DFT results

Crystal  Space group  Case  Method  Remark  Result
RuAl (ruthenium aluminide)  Pm3̄m  nickel substitutional on aluminum (NiAl)  RPBE  not checked against measurements  formation energy relative to that of Ni's most stable site (extreme Ru-rich limit, where a native defect costs no energy) 0.07 eV; formation energy relative to that of Ni's most stable site (extreme Al-rich limit, where a native defect costs no energy) 2.15 eV; formation energy relative to that of Ni's most stable site (chemical potentials midway between their two extremes) 1.11 eV
TaSi₂ (tantalum disilicide)  P6₂22  nickel substitutional on tantalum (NiTa)  r²SCAN  not checked against measurements  formation energy relative to that of Ni's most stable site (extreme Ta-rich limit, where a native defect costs no energy) 3.92 eV; formation energy relative to that of Ni's most stable site (extreme Si-rich limit, where a native defect costs no energy) 0.00 eV; formation energy relative to that of Ni's most stable site (chemical potentials midway between their two extremes) 0.80 eV